{"formula": "manganese selenate (MnSeO4)", "sg": "Cmcm", "case": "no spin", "xc": "MS2", "remark": "doubtful: it includes the strain energy of another functional's geometry", "ΔE vs. FM start [meV per Mn atom]": 590.6}
{"formula": "Zr3Mn3Bi2", "sg": "R32", "case": "no spin", "xc": "r²SCAN", "remark": "doubtful: it includes the strain energy of another functional's geometry", "ΔE vs. FM start [meV per Mn atom]": 1031}